crystal & system & functional & QTAIM charge of a single Hf atom 2.6 Å away from the defect centre [e] & QTAIM charge of a single O atom 2.7 Å away from the defect centre [e] & 2-atom average of the O net atomic charge (Bader) at 2.8 Å from the defect center [e] & QTAIM charge of a single O atom 3.0 Å away from the defect centre [e] & QTAIM charge of a single Hf atom 3.2 Å away from the defect centre [e] & QTAIM charge of a single O atom 3.2 Å away from the defect centre [e] \\
\hline
baddeleyite-type HfO$_{2}$ & interstitial N complexed with interstitial N, charge state 0 & r²SCAN & 2.65 & -1.26 & -1.34 & -1.35 & 2.66 & -1.35 \\